Computed values

compound & space group & system & functional & remark & result \\
\hline
Ge(SiH3)2(OH)-SiH3 + NH4⁺/F⁻ (aqueous Ge–Si cleavage, SiGe cluster model) & - & 3 more waters included explicitly, 1 mol dm⁻³ etchant with its components already associated, proceeds directly with no adduct & ωB97M-V/C-PCM//B3LYP-D4 & this method missed its lab check; no saddle was found, so a constrained structure stands in for it & free energy ΔG at 25 °C of the first activated complex, in which Ge-F forms as Ge-Si breaks, taking the separated reactants as zero 145.3 kJ/mol \\
Se on S's site beside a vacancy of S across the layer in free-standing monolayer 2H-MoS2 & - & - & HSE06 & such values missed their lab check & (+1/0) CTL above the VBM -0.13 eV; (+1/0) CTL below the CBM 2.35 eV; absolute (+1/0) transition level (vacuum level = 0) -6.50 eV; (0/-1) CTL above the VBM 1.74 eV; (0/-1) CTL below the CBM 0.48 eV; absolute (0/-1) transition level (vacuum level = 0) -4.64 eV \\
monoclinic zirconium dioxide & - & Zr-site Pd (PdZr), charge +2, spin 1, about C1 symmetry, nucleus: Pd with 6 O at 1.94 to 2.10 Å, part of the defect, 1.99 Å from the atom with the most spin & HSE06 & a lower, rearranged state exists & Voronoi spin population of the atom 0.060 electrons; integrated s spin density inside the atomic PAW sphere -0.001 electrons; spin-up minus spin-down p occupation in the atom's PAW sphere -0.004 electrons; integrated d spin density inside the atomic PAW sphere 0.065 electrons \\
hexagonal Ta2AlC & P63/mmc, No. 194 & Ta-site Y (YTa) & r2SCAN & - & magnetic moment on the Y atom 0 μ_B; V_rel 10.0 Å^3; minimum Y-C distance 2.35 Å; minimum Y-Al distance 2.87 Å \\
orthorhombic dimolybdenum carbide (Mo2C) & Pbcn, No. 60 & Mg hopping between interstitial positions, a < c < b & r2SCAN & - & Bader charge on Mg in the most stable configuration 1.53 e; local magnetic moment on Mg in the most stable configuration 0 μ_B; defect relaxation volume in the ground state 13.1 Å^3; d_min(Mg-C) in the lowest-energy configuration 2.32 Å; d_min(Mg-Mo) in the lowest-energy configuration 2.36 Å \\
CuCl2(001) & - & reaction Cu(OH)* + Cl* → Cu vacancy + CuCl(OH)(g) at a top Cu atom (originally bonded to 4 Cl), 1.67 nm² cell & HSE06-D3(BJ)//r2SCAN+rVV10 & not checked against measurements; a lower magnetic state may exist; its electronic state is in doubt & energy change on desorption of the etch product 3.96 eV \\
amorphous gallium-zinc oxide (5:1 Ga:Zn) & - & O atom (of a hydroxyl; neighbours Ga at 1.99 Å (which has 5 O), Zn at 2.07 Å (5 O), Zn at 2.16 Å (3 O); H at 0.973 Å; 0.97 Å from the defect) at interstitial H (charge -1; as a hydroxyl; nearest metals Zn at 2.5 Å, Ga at 2.5 Å, Zn at 2.6 Å, Ga at 2.8 Å and Ga at 3.0 Å) & LAK on r2SCAN geometries & such values missed their lab check; a learned potential made the glass; metals trap two of the electrons & ¹⁷O quadrupolar coupling constant C_Q -6.56 MHz; EFG tensor asymmetry 0.23 \\
orthorhombic LiRh3 & Imm2, No. 44 & - & RPBE & not checked against measurements & λ_e-ph 0.412; transport electron-phonon coupling constant λ_tr along a 0.480; electron–phonon transport coupling parameter λ_tr for current along b 0.430; λ_tr along the c axis 0.440; ω_ln (log-averaged phonon frequency) 18.0 meV \\
V_O–2H complex near the HfSiO4/Si(001) interface & - & a-HfSiO4, 0.4 Å from interface 1 = upper Si(001) surface in contact with HfSiO4 & HSE06 & one site in one model; a lower structure may be missing; its depth differs with its charge; not checked against measurements & total binding energy with respect to 2 isolated H atoms (positive = stable), with the charge state held at +2 5.53 eV \\
CH3CH2CH3(ads) → CH3CHCH3(ads) + H(ads) on Al-terminated NiAl(100) & - & - & harmonic transition-state theory on optB88-vdW//rev-vdW-DF2 & the same calculation in rev-vdW-DF2 missed its lab check on barriers & decadic logarithm of the forward rate coefficient in s⁻¹ at 200 °C 3.5; decadic logarithm of the forward rate coefficient in s⁻¹ at 300 °C 4.9; decadic logarithm of the forward rate coefficient in s⁻¹ at 400 °C 6.0; log₁₀(k_−1/s⁻¹), reverse step, per site with θ = 1 for each reacting adsorbate, T = 300 °C -0.3; log10 of the reactive sticking coefficient at 300 °C -7.2 \\
product-side complex of the gas-phase silylation Nb(N(CH3)2)5 + Si2H6 = Nb(N(CH3)2)4(SiH3) + SiH3N(CH3)2 & - & multiplicity: singlet & r2SCAN-D4//ωB97X-D3(BJ) & not checked against measurements & enthalpy at 298 K with respect to the infinitely separated reactants 1.4 kJ/mol \\
the gas-phase oxidative addition Rh(C2H4)2(acac) + CH4 → RhH(C2H4)2(acac)(CH3) & - & acac: acetylacetonate & ωB97X-D3(BJ) & a species has a lower, rearranged form & interatomic distance of the former C–H bond in the product 2.42 Å; Mayer bond index for the cleaved C-H bond in the product 0.04; product Rh-C bond length (bond formed by the reaction) 2.02 Å; Mayer bond order (MBO) of the newly formed Rh–C bond in the product 1.02; product Rh-H bond length (bond formed by the reaction) 1.53 Å; Mayer bond order (MBO) of the newly formed Rh–H bond in the product 0.85 \\